According to r2SCAN+rVV10, the etch step (*Si)3Si• + CCl4(g) → (*Si)3SiCl + CCl3(g) (the dangling bond taking Cl from CCl4) on (111)-oriented silicon in which every top surface atom carries one H atom (1.15 nm² cell) has a change in outward dipole moment per cell after the reaction step and removal of any gaseous product, relative to the surface before the step of -0.12 e Å.
According to r2SCAN+rVV10, the etch step (*O)SiF3 + HBr(g) → *OH + SiBrF3(g) (HBr breaking the last Si-O back bond; once the site has reacted with 2 HF) on α-cristobalite SiO2(101) with 4.9 single silanols per nm² (1.63 nm² cell) has a change in outward dipole moment per cell after the reaction step and removal of any gaseous product, relative to the surface before the step of 0.11 e Å.